Q: What does DFT-r2SCAN give for Al₇P₂Sb₅ [R3m] (remark: doubtful)?
A: The lattice thermal conductivity κ_L along c at 300 K is 18.76 W/mK.

Q: What does DFT-PBEsol give for Ga3AlN3P [R3m] (remark: doubtful: the gap is so narrow that the bands may be inverted)?
A: The m_h* (harmonic average over directions) is 0.346 m_0.